DFT results

With DFT (r2SCAN), we obtain for Hf1 Re2 (20-21) (P63/mmc) a surface energy per unit area of 3.19 J m⁻².
With r2SCAN+rVV10, we obtain for Ge1 Ru2 Ti1 (311) (Fm-3m) a surface energy per unit area of 3.20 J m⁻².
Calculations on Ag1 As2 In3 Se2 (P-4m2) with HSE06+D3 yield a mean atomic volume of 27.1 A^3/atom.
Calculations on iron tetraboride (Pnnm) with r2SCAN+rVV10 yield an E_f of -0.10 eV/atom.